| compound | symmetry | case | functional | density of states within about 0.4 eV of the Fermi energy [states/eV per atom] |
|---|---|---|---|---|
| Ti5Cu3 | P4/mmm | Nb on the Ti site (site 2 of 3), substituted fraction x = 1/20 | EV93 | 0.949 |